Calculated properties

* Sc2 Se2 Te1 (Immm, orthorhombic): r²SCAN+rVV10 enthalpy of formation -1.76 eV per atom
* Ge1 O8 S2 (C2/c, monoclinic): r²SCAN+rVV10 enthalpy of formation -1.37 eV per atom
* As4 Ca4 F1 K1 Na4 O16 (I4/m, tetragonal): DFT-r2SCAN enthalpy of formation -2.33 eV per atom
* B2 Re1 S4 (P1̄, triclinic): r²SCAN+rVV10 enthalpy of formation -0.53 eV per atom
* Ba3 Br2 Si1 Te4 (Cmc2₁, orthorhombic): DFT-r2SCAN enthalpy of formation -1.65 eV per atom
* B1 Se3 W1 (P3̄m1, trigonal): HSE06+D3 enthalpy of formation -0.47 eV per atom
* intermetallic AuCdIn (R3̄m, rhombohedral): DFT-r2SCAN enthalpy of formation -0.27 eV per atom
* monoclinic Cu₂GeS₃ (Cc, monoclinic): DFT-r2SCAN enthalpy of formation -0.41 eV per atom; vs experiment: formation enthalpy -213.7 kJ/mol, or -0.3691 eV/atom (298 K, EMF)
* B1 Be2 C6 Ti6 (R3̄m, rhombohedral): DFT-PBEsol enthalpy of formation -0.71 eV per atom
* radium aluminum oxide RaAl₁₂O₁₉ (P6₃mc, hexagonal): DFT-r2SCAN enthalpy of formation -3.28 eV per atom
* LiPdH3 (R-3c): DFT-r2SCAN enthalpy of formation -0.30 eV per atom
* lithium gallium tin phosphide LiGa₃SnP₄ (P6₃mc, hexagonal): r²SCAN+rVV10 enthalpy of formation -0.45 eV per atom
* bismuth arsenide Bi₁₃As₂ (P3̄m1, trigonal): r²SCAN+rVV10 enthalpy of formation 0.07 eV per atom
* gallium vanadium oxide GaVO₄ (P1̄, triclinic): DFT-r2SCAN enthalpy of formation -2.34 eV per atom
* Ba3 H2 Si4 (C2/c, monoclinic): DFT-r2SCAN enthalpy of formation -0.47 eV per atom
* Cl1 Hf2 N2 (P3̄m1, trigonal): DFT-r2SCAN enthalpy of formation -1.76 eV per atom
* Li2Ti2CoIrSi2 (I-42d): DFT-r2SCAN enthalpy of formation -0.75 eV per atom
* zinc nickel oxide ZnNiO₂ (P4/mmm, tetragonal): r²SCAN+U enthalpy of formation -1.42 eV per atom
* chalcopyrite ZnSiAs₂: r²SCANh enthalpy of formation -0.30 eV per atom; vs experiment: formation enthalpy -92.9 kJ/mol, or -0.241 eV/atom
* hafnium molybdenum sulfide HfMo₆S₈ (P1, triclinic): DFT-r2SCAN enthalpy of formation -0.96 eV per atom
* As1 O5 Ta1 (Cc, monoclinic): DFT-r2SCAN enthalpy of formation -2.21 eV per atom
* Br2 Cd2 I2 Te3 (P3̄m1, trigonal): r²SCAN+D4 enthalpy of formation -0.55 eV per atom
* SrLaAlGeO6 (F-43m): DFT-r2SCAN enthalpy of formation -3.04 eV per atom
* calcium titanium oxide CaTiO₃ (R3̄c, rhombohedral): DFT-HSE06 enthalpy of formation -3.26 eV per atom; vs experiment: CaTiO3 (Pnma): formation enthalpy -1660.6 kJ/mol (298 K)
* Ba1 Ga2 S6 Si1 (P1, triclinic): DFT-r2SCAN enthalpy of formation -1.23 eV per atom
* C2 P1 Ta3 (R3m, rhombohedral): DFT-r2SCAN enthalpy of formation -0.76 eV per atom
* As2 Sn5 Te2 (P3̄m1, trigonal): r²SCAN+rVV10 enthalpy of formation -0.15 eV per atom
* MnCu3 (Pm-3m): DFT-r2SCAN enthalpy of formation 0.01 eV per atom
* Cs2Te2S (Pnma): DFT-r2SCAN enthalpy of formation -0.94 eV per atom
* Al2 C1 O1 (Pmc2₁, orthorhombic): DFT-r2SCAN enthalpy of formation -1.43 eV per atom
* Cl1 O1 Sb1 (P4/nmm, tetragonal): r²SCAN+rVV10 enthalpy of formation -1.31 eV per atom; vs experiment: Cl1 O1 Sb1 (P21/c): formation enthalpy -374 kJ/mol (single crystal, 298 K)
* Ca4NdO5 (C2/m): DFT-r2SCAN enthalpy of formation -3.12 eV per atom